Calculated properties

HISS+SOC gives Bi2 Ca3 H1 Na1 (100) (Immm, #71) (9.2 Å thick film) a calculated direct band gap of 0.345 eV.

PBEsol predicts that B1 Mg2 Pd2 Pt4 (I4/mmm, #139) has a ΔH_f of -0.65 eV/atom.